single iron atom on the (10$\bar{1}$0) face of ruthenium; transition-state theory on RPBE with PBEsol's prefactor (remark: the same calculation in r2SCAN+rVV10 missed its lab check on barriers; the slab's magnetism may be an artefact); rate per path of hopping in the second easiest direction (25 °C): 0.00027 s⁻¹; rate per path of hopping in the second easiest direction (100 °C): 0.44 s⁻¹; rate per path of hopping in the second easiest direction (250 °C): 2100 s⁻¹; rate per path of hopping in the second easiest direction (400 °C): 220000 s⁻¹
wurtzite-type Al$_{0.67}$Sc$_{0.33}$N with magnesium substituted on 4.17% and hafnium on 4.17% of the cation sites, 0 GPa, one Al$_{28}$Sc$_{16}$Hf$_2$Mg$_2$N$_{48}$ quasirandom supercell, lowest of the unconstrained ferroelectric switching paths found, 48 formula units; r2SCAN+rVV10; volume per cation site (at the transition state): 22.38 Å³; c/a ratio (at the transition state): 1.251; calculated band gap (at the transition state): 1.77 eV